Computed values

With HSE06 hybrid DFT, we obtain for S on O's site next to a vacancy of Zn in wurtzite ZnO in P63mc (charge +1, spin 1/2, about C1 symmetry, nucleus: Zn with 3 O at 1.95 to 1.96 Å and 1 S at 2.42 Å, 2.42 Å from the atom with the most spin) (remark: the isotropic part lacks core polarization) an isotropic ⁶⁷Zn hyperfine coupling a of -8.52 MHz and an axial ⁶⁷Zn hyperfine coupling b (A∥ = a + 2b) of 0.83 MHz.